Calculated properties

Calculations on CaZrO3 (Cm, no. 8) (under biaxial strain of -1.6% in the (010) plane) with rigid-ion Morse (force field) (remark: doubtful: it relaxed to a cell whose proportions differ from the given one's by over 8%) yield an E(ε) − E(0) of 4.722 meV/atom and an average in-plane stress (σxx + σyy)/2 (tensile > 0) of -3.554 GPa.
Calculations on PdSe (P42/m, no. 84) (-1% strain applied along the [100] axis) with GGA-PBE yield a N(E) within ~0.4 eV of EF of 0.216 states/eV per atom.
With GGA-PBE, we obtain for orthorhombic ZnGeN2 (Pna21, no. 33) (under biaxial strain of -1% in the (001) plane) a hole eff. mass (directional harmonic avg.) of 0.465 m_0, an E(ε) − E(0) of 2.848 meV/atom and an average in-plane stress (σxx + σyy)/2 (tensile > 0) of -3.834 GPa.
Calculations on wurtzite SiGe (P63mc) (-1% uniaxial strain along [1-100]) with GGA-PBE yield a mean transverse strain ε_trans of 0.172 %.
Calculations on RuIr2Si6 (I4/mmm, no. 139) with PET-OMat-S (machine-learned potential) yield a G_Hill of 46.07 GPa, a Young's modulus (Voigt–Reuss–Hill average) of 127.3 GPa, an elastic stiffness coefficient c11 of 252.5 GPa, an elastic stiffness coefficient c12 of 129.1 GPa, an elastic stiffness coefficient c13 of 154.5 GPa and an elastic stiffness coefficient c33 of 232.5 GPa.
Calculations on BaSrTi2O6 (P4mm, no. 99) (-1.2% strain applied along the [100] axis) with PET-OMAD-S (machine-learned potential) yield a lowest optical phonon frequency at Γ (imaginary shown as negative) of -102.6 cm^-1.
With GGA-PBE, we obtain for Sr2SnNbO6 (P4/mmm, no. 123) an atomic volume of 14 Å³ per atom.
Calculations on SnGeSi2O8 (Immm, no. 71) with HSE06 hybrid DFT yield a calculated band gap of 4.4 eV.
Calculations on Ag6SiMoO8 (R3, no. 146) with GGA-PBE yield a CBM effective mass of 0.59 m_0.
With GGA-PBEsol, we obtain for Li2TaNbO6 (R3, no. 146) (under biaxial strain of +2.4% in the (0001) plane) an atomic volume of 11 Å³ per atom.
With GGA-PBE, we obtain for LuY2Ni3Sb3 (P3m1, no. 156) (-2% strain applied along the [11-20] axis) an atomic volume of 21 Å³ per atom.
With GGA-PBE, we obtain for SrPbGeO4 (P212121) an atomic volume of 16 Å³ per atom.